Computed values

crystal	space group	system	method	ΔE_sub [eV]
A15 V3Ge	Pm-3n	Na substituting for Ge, 1 in 8	MACE-MPA-0 (machine-learned potential)	5.0
Sr2Pt3AgSn4	P-4m2	Pd substituting for Pt (4-fold site), 1 in 12	HSE06	0.0